{"formula": "CH₃CH(CH₃)OH(ads) → CH₃CH(CH₂)OH(ads) + H(ads) on Rh(111) at a F precoverage of 9.9 nm⁻²", "case": "supercell area of 1.01 nm²", "xc": "harmonic transition-state theory on optB88-vdW//rev-vdW-DF2", "remark": "the same calculation in rev-vdW-DF2 missed its lab check on clean surfaces' barriers; may be too fast, as any rise to the separated fragments isn't counted", "lg(k_fwd/s⁻¹) at 200 °C": 4.4, "lg(k_fwd/s⁻¹) at 300 °C": 5.9, "lg(k_fwd/s⁻¹) at 400 °C": 6.9}
{"formula": "the reaction Ru(cymene)(tmm)* → Ru(tmm)* + cymene* on Ru(0001) precovered with 7.5 NH per nm²", "case": "1.59 nm² cell, cymene: p-cymene, tmm: trimethylenemethane", "xc": "harmonic transition-state theory on RPBE//rev-vdW-DF2", "remark": "the layer has a lower arrangement that the search missed; the path may rise further; only an estimate, as no saddle converged; may be too fast, as any rise to the separated fragments isn't counted; the reactant is unbound in this method, so this means little", "lg(k_fwd/s⁻¹) at 200 °C": 5.7, "lg(k_fwd/s⁻¹) at 300 °C": 6.9, "lg(k_fwd/s⁻¹) at 400 °C": 7.7}
{"formula": "CH₂NCH(a) → CHNCH(a) + H(a) on the Pt(111) facet", "xc": "harmonic transition-state theory on RPBE//rev-vdW-DF2", "lg(k_fwd/s⁻¹) at 200 °C": 5.9, "lg(k_fwd/s⁻¹) at 300 °C": 7.2, "lg(k_fwd/s⁻¹) at 400 °C": 8.1, "log10 of the reverse rate constant in s⁻¹ at 300 °C, per site at unit coverages": 7.3}
{"formula": "reaction of adsorbed Ir(hfac) with adsorbed H giving adsorbed Ir and adsorbed Hhfac on Ir(111)", "case": "Hhfac: hexafluoroacetylacetone (enol), hfac: hexafluoroacetylacetonate", "xc": "harmonic transition-state theory on rev-vdW-DF2", "remark": "this method missed its lab check on barriers; only an estimate, as no saddle converged", "log10 of the forward rate constant in s⁻¹ at 200 °C, per site at unit coverages": -4.4, "log10 of the forward rate constant in s⁻¹ at 300 °C, per site at unit coverages": -1.8, "log10 of the forward rate constant in s⁻¹ at 400 °C, per site at unit coverages": 0.0, "log10 of the reverse rate constant in s⁻¹ at 300 °C, per site at unit coverages": 4.4}
{"formula": "reaction MoCp2Cl2* → MoCpCl2* + (Cp)* on Mo(110) precovered with 5.7 CH3 per nm²", "case": "supercell area of 1.75 nm²", "xc": "harmonic transition-state theory on RPBE//rev-vdW-DF2", "remark": "an adsorbed state may be short-lived; no saddle, and the path may rise further; may be too fast, as any rise to the separated fragments isn't counted; the reactant is unbound in this method, so this means little", "lg(k_fwd/s⁻¹) at 200 °C": 11.2, "lg(k_fwd/s⁻¹) at 300 °C": 11.6, "lg(k_fwd/s⁻¹) at 400 °C": 11.9}
{"formula": "surface reaction Al(C₂H₅)₂(ads) + RuCl₄(ads) → Al(C₂H₅)₂Cl(ads) + RuCl₃(ads) on Al/Ru-terminated RuAl(110)", "xc": "harmonic transition-state theory on optB88-vdW//rev-vdW-DF2", "remark": "the same calculation in rev-vdW-DF2 missed its lab check on barriers", "log10 of the forward rate constant in s⁻¹ at 200 °C, per site at unit coverages": 7.2, "log10 of the forward rate constant in s⁻¹ at 300 °C, per site at unit coverages": 8.1, "log10 of the forward rate constant in s⁻¹ at 400 °C, per site at unit coverages": 8.8, "log10 of the reverse rate constant in s⁻¹ at 300 °C, per site at unit coverages": 9.9}
{"formula": "reaction Ti(CH3CH(CH3)O)4* → Ti(CH3CH(CH3)O)3(CH3C(CH3)O)* + H* on Si/Ti-terminated C54-TiSi2(131) (axes a < b < c)", "xc": "harmonic transition-state theory on RPBE//rev-vdW-DF2", "lg(k_fwd/s⁻¹) at 200 °C": -2.1, "lg(k_fwd/s⁻¹) at 300 °C": 0.5, "lg(k_fwd/s⁻¹) at 400 °C": 2.4, "log10 of the reverse rate constant in s⁻¹ at 300 °C, per site at unit coverages": 8.4, "log₁₀ of the surface reaction probability per collision from the gas phase at 300 °C": -12.3}
{"formula": "surface reaction PtCl₂(CO)₂* → PtCl(CO)₂* + Cl* over PtSi(011), Si-terminated, axes b < a < c, with a preadsorbed Pt density of 17.7 per nm²", "case": "supercell area of 1.58 nm²", "xc": "harmonic transition-state theory on optB88-vdW//rev-vdW-DF2", "remark": "the same calculation in rev-vdW-DF2 missed its lab check on clean surfaces' barriers; the surface itself rearranges; an adsorbed state may be short-lived; may be too fast, as any rise to the separated fragments isn't counted", "lg(k_fwd/s⁻¹) at 200 °C": 10.0, "lg(k_fwd/s⁻¹) at 300 °C": 10.4, "lg(k_fwd/s⁻¹) at 400 °C": 10.7}
{"formula": "the reaction Co(Me-amd)* + H* → Co* + HMe-amd* on Co/Si-terminated CoSi2(110)", "case": "HMe-amd: N,N'-dimethylacetamidine, Me-amd: N,N'-dimethylacetamidinate", "xc": "harmonic transition-state theory on optB88-vdW//rev-vdW-DF2", "remark": "the same calculation in rev-vdW-DF2 missed its lab check on barriers", "log10 of the forward rate constant in s⁻¹ at 200 °C, per site at unit coverages": 1.6, "log10 of the forward rate constant in s⁻¹ at 300 °C, per site at unit coverages": 3.6, "log10 of the forward rate constant in s⁻¹ at 400 °C, per site at unit coverages": 5.0, "log10 of the reverse rate constant in s⁻¹ at 300 °C, per site at unit coverages": 2.6}
{"formula": "the reaction Hf(MeCp)2(NH)* → Hf(MeCp)2* + NH* on Hf/N-terminated HfN(100)", "xc": "harmonic transition-state theory on RPBE//rev-vdW-DF2", "remark": "an adsorbate's ring lies on the surface, and has nearly left its metal; the barrier may be far too high, as the path may not begin at the reactant's lowest pose", "lg(k_fwd/s⁻¹) at 200 °C": -8.4, "lg(k_fwd/s⁻¹) at 300 °C": -4.6, "lg(k_fwd/s⁻¹) at 400 °C": -2.0}
{"formula": "bond scission in Al(CH₃)₂Cl* to give Al(CH₃)Cl* and CH₃* on Al-terminated Al₃Ti(110) with a pre-existing Br adlayer of 8.6 atoms per nm²", "case": "supercell area of 1.4 nm²", "xc": "harmonic transition-state theory on r2SCAN+rVV10//rev-vdW-DF2", "remark": "the same calculation in rev-vdW-DF2 missed its lab check on clean surfaces' barriers; the surface itself rearranges; the layer rearranges into a lower form than its reference; the layer has a lower arrangement that the search missed; counts from the reactant's rearranged layer; the top may be too high, as its layer is in a higher form than the reactant's; may include a further rebuilding of the surface; a lower path, on which other bonds change too, may exist; only an estimate, as no saddle converged; may be too fast, as any rise to the separated fragments isn't counted", "lg(k_fwd/s⁻¹) at 200 °C": -33.5, "lg(k_fwd/s⁻¹) at 300 °C": -25.7, "lg(k_fwd/s⁻¹) at 400 °C": -20.2}
{"formula": "the reaction Al(N(CH3)2)3I* → Al(N(CH3)2)2I* + N(CH3)2* on Al/Cu-terminated η2-CuAl(001) (axes b < c < a)", "xc": "harmonic transition-state theory on optB88-vdW//rev-vdW-DF2", "remark": "the same calculation in rev-vdW-DF2 missed its lab check on barriers; DFT didn't follow the whole path", "lg(k_fwd/s⁻¹) at 200 °C": 5.2, "lg(k_fwd/s⁻¹) at 300 °C": 6.6, "lg(k_fwd/s⁻¹) at 400 °C": 7.6, "log10 of the reverse rate constant in s⁻¹ at 300 °C, per site at unit coverages": 2.4}
{"formula": "elementary reaction cyclo[CH₂CH₂CH₂CHCH]_ads → cyclo[CH₂CH₂CHCHCH]_ads + H_ads over Al-terminated D023-type ZrAl₃(110)", "xc": "harmonic transition-state theory on optB88-vdW//rev-vdW-DF2", "remark": "the same calculation in rev-vdW-DF2 missed its lab check on barriers", "lg(k_fwd/s⁻¹) at 200 °C": 2.2, "lg(k_fwd/s⁻¹) at 300 °C": 4.1, "lg(k_fwd/s⁻¹) at 400 °C": 5.4, "log10 of the reverse rate constant in s⁻¹ at 300 °C, per site at unit coverages": 4.0, "log₁₀ of the surface reaction probability per collision from the gas phase at 300 °C": -4.5}
{"formula": "Si₂H₆* dissociation into SiH₃SiH₂* and H* on the Si-terminated (112) surface of tetragonal MoSi₂ with 16.9 preadsorbed F atoms per nm²", "case": "supercell area of 1.24 nm²", "xc": "harmonic transition-state theory on rev-vdW-DF2", "remark": "this method missed its lab check on clean surfaces' barriers; the surface itself rearranges; the layer has a lower arrangement that the search missed; the layer rearranges into a higher form than its reference, and a lower one may exist; may include a further rebuilding of the surface", "lg(k_fwd/s⁻¹) at 200 °C": -2.1, "lg(k_fwd/s⁻¹) at 300 °C": 0.2, "lg(k_fwd/s⁻¹) at 400 °C": 1.8}
{"formula": "the reaction MoH(Cp)* → MoH* + (Cp)* on Si-terminated Mo5Si3(110)", "xc": "harmonic transition-state theory on rev-vdW-DF2", "remark": "this method missed its lab check on barriers; the saddle has no imaginary mode on a rigid slab", "lg(k_fwd/s⁻¹) at 200 °C": -15.7, "lg(k_fwd/s⁻¹) at 300 °C": -10.6, "lg(k_fwd/s⁻¹) at 400 °C": -7.1, "log10 of the reverse rate constant in s⁻¹ at 300 °C, per site at unit coverages": 10.8}
{"formula": "TaSi₂(101̄2) surface reaction Ta(CH₃)₃Cl₂* → Ta(CH₃)₃Cl* + Cl* (Si-terminated slab, 11.8 at./nm² of preadsorbed Si)", "case": "supercell area of 1.53 nm²", "xc": "harmonic transition-state theory on rev-vdW-DF2", "remark": "this method missed its lab check on clean surfaces' barriers; no saddle, as the path falls straight to the products; may be too fast, as any rise to the separated fragments isn't counted", "lg(k_fwd/s⁻¹) at 200 °C": 13.0, "lg(k_fwd/s⁻¹) at 300 °C": 13.1, "lg(k_fwd/s⁻¹) at 400 °C": 13.1, "log₁₀ of the surface reaction probability per collision from the gas phase at 300 °C": 0.0}
{"formula": "reaction Al(N(CH3)2)2(Me-amd)* → Al(N(CH3)2)2* + Me-amd* on Al-terminated NiAl(100)", "case": "Me-amd: N,N'-dimethylacetamidinate", "xc": "harmonic transition-state theory on r2SCAN+rVV10//rev-vdW-DF2", "remark": "the same calculation in rev-vdW-DF2 missed its lab check on barriers; the barrier may be far too high, as the path may not begin at the reactant's lowest pose", "lg(k_fwd/s⁻¹) at 200 °C": 4.7, "lg(k_fwd/s⁻¹) at 300 °C": 6.2, "lg(k_fwd/s⁻¹) at 400 °C": 7.3, "log10 of the reverse rate constant in s⁻¹ at 300 °C, per site at unit coverages": 4.8, "log₁₀ of the surface reaction probability per collision from the gas phase at 300 °C": 0.0}
{"formula": "H–P bond scission of PH* to H* + P* over the Al termination of Ni₂Al₃(101̄1)", "xc": "harmonic transition-state theory on optB88-vdW//rev-vdW-DF2", "remark": "the same calculation in rev-vdW-DF2 missed its lab check on barriers", "lg(k_fwd/s⁻¹) at 200 °C": 10.4, "lg(k_fwd/s⁻¹) at 300 °C": 10.8, "lg(k_fwd/s⁻¹) at 400 °C": 11.1, "log10 of the reverse rate constant in s⁻¹ at 300 °C, per site at unit coverages": 0.9}
{"formula": "the reaction HCN* → CH* + N* on Al/Co-terminated CoAl(110) precovered with 14.3 Al per nm²", "case": "0.91 nm² cell", "xc": "harmonic transition-state theory on rev-vdW-DF2", "remark": "this method missed its lab check on clean surfaces' barriers", "lg(k_fwd/s⁻¹) at 200 °C": 4.3, "lg(k_fwd/s⁻¹) at 300 °C": 5.9, "lg(k_fwd/s⁻¹) at 400 °C": 7.0, "log₁₀ of the surface reaction probability per collision from the gas phase at 300 °C": 0.0}
{"formula": "decomposition of chemisorbed or physisorbed SiHN(CH₃)₂ to surface-bound SiN(CH₃)₂ and H on Si/Ti-terminated Ti₅Si₃(0001)", "xc": "harmonic transition-state theory on rev-vdW-DF2", "remark": "this method missed its lab check on barriers; the program warned about an electronic state; the barrier may be too low, as DFT didn't follow the whole path", "lg(k_fwd/s⁻¹) at 200 °C": 6.5, "lg(k_fwd/s⁻¹) at 300 °C": 7.8, "lg(k_fwd/s⁻¹) at 400 °C": 8.6, "log10 of the reverse rate constant in s⁻¹ at 300 °C, per site at unit coverages": 1.7}
{"formula": "reaction Sc(MeCp)3* → Sc(cyclo[C(CH2)CHCHCHCH])(MeCp)2* + H* on Al/Sc-terminated Al3Sc(111) precovered with 6.9 H per nm²", "case": "supercell area of 2.03 nm²", "xc": "harmonic transition-state theory on rev-vdW-DF2", "remark": "this method missed its lab check on clean surfaces' barriers; the surface itself rearranges; the barrier may be too high, as the path starts above the reactants' lowest state; the search may have missed a lower arrangement of the layer; may be too fast, as any rise to the separated fragments isn't counted", "lg(k_fwd/s⁻¹) at 200 °C": 0.4, "lg(k_fwd/s⁻¹) at 300 °C": 2.5, "lg(k_fwd/s⁻¹) at 400 °C": 4.1}
{"formula": "SiH₃N(C(CH₃)(NCH₃))(CH₃)* → Me-amd* + SiH₃* over NiSi(010), Ni/Si termination, axes b < a < c", "case": "Me-amd: N,N'-dimethylacetamidinate", "xc": "harmonic transition-state theory on r2SCAN+rVV10//rev-vdW-DF2", "remark": "the same calculation in rev-vdW-DF2 missed its lab check on barriers; it probably has a faster way to split", "lg(k_fwd/s⁻¹) at 200 °C": 8.5, "lg(k_fwd/s⁻¹) at 300 °C": 9.2, "lg(k_fwd/s⁻¹) at 400 °C": 9.8, "log₁₀ of the surface reaction probability per collision from the gas phase at 300 °C": 0.0}
{"formula": "reaction Al(CH3)* → Al* + CH3* on Al/Rh-terminated RhAl(110) precovered with 5.9 Al(CH3) per nm²", "case": "supercell area of 1.01 nm²", "xc": "harmonic transition-state theory on optB88-vdW//rev-vdW-DF2", "remark": "the same calculation in rev-vdW-DF2 missed its lab check on clean surfaces' barriers; the barrier may be too high, as the path starts above the reactants' lowest state; the saddle has no imaginary mode on a rigid slab", "lg(k_fwd/s⁻¹) at 200 °C": -7.1, "lg(k_fwd/s⁻¹) at 300 °C": -3.6, "lg(k_fwd/s⁻¹) at 400 °C": -1.2}
{"formula": "reaction H2* → 2 H* on Si-terminated IrSi(011) (axes b < a < c) precovered with 12.7 H per nm²", "case": "supercell area of 1.57 nm²", "xc": "harmonic transition-state theory on optB88-vdW//rev-vdW-DF2", "remark": "the same calculation in rev-vdW-DF2 missed its lab check on clean surfaces' barriers; DFT didn't follow the whole path", "lg(k_fwd/s⁻¹) at 200 °C": 9.0, "lg(k_fwd/s⁻¹) at 300 °C": 9.4, "lg(k_fwd/s⁻¹) at 400 °C": 9.6, "log10 of the reverse rate constant in s⁻¹ at 300 °C, per site at unit coverages": 10.5, "log10 of the reactive sticking coefficient at 300 °C, neglecting site blocking by the layer": -1.9}